InAuSr [#62] | r2SCAN | mean phonon frequency ⟨ω⟩ for Sr atoms: 104 cm-1 | mean phonon frequency ⟨ω⟩ for Au atoms: 67 cm-1 | mean phonon frequency ⟨ω⟩ for In atoms: 100 cm-1